Computed values

DFT (PBEsol) gives U$_2$Rh$_2$In(100) (P4/mbm) (d$_{slab}$ = 7.5 Å) a density of electronic states g(E) within roughly 0.2 eV on either side of the Fermi level of 2.312 states/eV per atom, a spin polarization near the Fermi level of 69.27 % and a largest local magnetic moment (spin contribution) of 2.079 μ_B.